DFT results

Compound, System, Method, Remark, Potential energy (relative to the slab at rest and the projectile far away) [eV]
adsorbate-free MgO(100), "one impact of a neutral 50 eV Ar atom, incident along the normal, on a line that passes 1.09 Å from O at the top and 1.11 Å from Mg at the top, slab at 0 K, at the moment of the greatest force on the projectile", RPBE on r²SCAN geometries, "not checked against measurements; one trajectory, not a mean", 20.06
bare amorphous InGaZnO4, "one impact of a neutral 15 eV Ar atom, incident along the normal, aimed at a point 0.1 Å from the middle of the widest gap between the top atoms, on a line that passes 1.13 Å from O 1.8 Å below the top and 1.83 Å from Zn 2.4 Å below the top, slab at 0 K, at the moment of the greatest force on the projectile", r²SCAN+rVV10 on r²SCAN geometries, "not checked against measurements; one trajectory, not a mean; a learned potential made the glass", 3.46
pristine Si0.5Ge0.5(100) in the p(2×2) asymmetric-dimer configuration, "one impact of a neutral 50 eV Ar atom, normal incidence, aimed at a point 0.1 Å from the middle of the widest gap between the top atoms, trajectory passing 0.51 Å from a Ge atom 2.9 Å below the top and 1.52 Å from a Ge atom 4.3 Å below the top, slab at 0 K, at peak force on the projectile", r²SCAN+rVV10 on r²SCAN geometries, "not checked against measurements; one trajectory, not a mean", 28.72
fluorinated monoclinic HfO2(-111) at a coverage of 18.3 F nm⁻², "one impact of a neutral 75 eV Ar atom, impinging along the normal 0.1 Å from the top atom (F), path 0.08 Å from F raised 1.8 Å above the top and 0.69 Å from Hf at the top, 0 K substrate, snapshot at maximum force on the projectile", r2SCAN, "not checked against measurements; one trajectory, not a mean", 32.49
bare Si(100) p(2x2) slab with tilted dimers, "one impact of a neutral 25 eV Ne atom, incidence: normal, aim offset: 0.1 Å from the highest Si, impact parameters: 0.10 Å (Si, top) and 1.82 Å (Si, 1.4 Å below top), slab: 0 K, frame: max. force on projectile", r2SCAN, "not checked against measurements; one trajectory, not a mean", 13.98
clean W(100) surface, "one impact of a neutral 25 eV He atom, at normal incidence, lateral offsets 1.63 Å from W at the top and 1.06 Å from W 1.5 Å down from the top, surface at 0 K, at F_max on the projectile", RPBE on r²SCAN geometries, "not checked against measurements; one trajectory, not a mean", 22.83
clean Cu(111) surface, "one impact of a neutral 50 eV Ar atom, θ = 0°, trajectory passing 1.39 Å from one outermost Cu and 1.43 Å from a second outermost Cu, substrate at 0 K, snapshot at the projectile's peak force", r2SCAN, "not checked against measurements; one trajectory, not a mean", 21.78
freestanding monolayer h-BN, "one impact of a neutral 25 eV Ar atom, incident along the normal, on a line that passes 0.08 Å from N at the top and 1.38 Å from B at the top, slab at 0 K, at the moment of the greatest force on the projectile", r2SCAN, "not checked against measurements; one trajectory, not a mean", 10.11
adsorbate-free TiN(100), "one impact of a neutral 15 eV Ar atom, 0° incidence, aimed 0.1 Å from the midpoint of the widest opening between the uppermost atoms, line of flight 1.40 Å from a top-layer N atom and 1.58 Å from a second top-layer N atom, T_slab = 0 K, at the force maximum on the projectile", r²SCAN+rVV10 on r²SCAN geometries, "not checked against measurements; one trajectory, not a mean", 9.18
OCH3-functionalized α-cristobalite SiO2(101) at 4.9 nm⁻², "one impact of a neutral 25 eV Ar atom, incident along the normal, on a line that passes 2.00 Å from H 1.9 Å above the top and 1.51 Å from H 0.6 Å above the top, slab at 0 K, at the moment of the greatest force on the projectile", r²SCAN+rVV10 on r²SCAN geometries, "not checked against measurements; one trajectory, not a mean", 12.51
free sheet of graphene, "one impact of a neutral 50 eV Ar atom, incident at 55° from the normal, on a line that passes 1.92 Å from C at the top and 1.27 Å from C at the top, slab at 0 K, at the moment of the greatest force on the projectile", r²SCAN+rVV10 on r²SCAN geometries, "not checked against measurements; one trajectory, not a mean", 10.75
"initially bare Ru(0001), after adding 15.9 O per nm²", "one impact of a neutral 25 eV Ar atom, incident along the normal, on a line that passes 0.79 Å from O 1.2 Å above the top and 0.77 Å from Ru at the top, slab at 0 K, at the moment of the greatest force on the projectile", r²SCAN+rVV10 on r²SCAN geometries, "not checked against measurements; one trajectory, not a mean", 17.20